[SCAN+rVV10] NbBAsO in P4/nmm: density of states within about 0.2 eV of the Fermi level = 0.417 states/eV per atom
[WC] BaTeBr6 in C2/m: volume = 33.2 Å³/atom
[HSE06+D3] AlSeCl in Pmmn: density = 3.556 g/cm³, mean distance to the nearest neighbour = 2.398 Å, lattice constant a = 3.469 Å, lattice constant b = 5.142 Å, lattice constant c = 7.403 Å, mean distance from the Al site to its 6 nearest neighbours = 2.473 Å; vs experiment: AlSeCl (monoclinic, P21/m): density 2.43 g/cm³
[HSE06] Cd2InSn in P2_1/m, fixed Ag2InSn cell: theoretical band gap = 0.00 eV
[MS0] Ba6MgPbO2 in Fm-3m, +1% isotropic strain within the (001) plane: density of states within about 0.2 eV of the Fermi level = 0.883 states/eV per atom
[r2SCAN+D3(BJ)] WV2Se4Te2 in P3m1, in the ferromagnetic phase: net moment = 0.23 μB/atom
[PBEsol] Sr2Cu2O5 in Pbam: volume = 12.1 Å³/atom
[SOGGA11] GdMnRuGe2 in I-4m2: theoretical band gap = 0.00 eV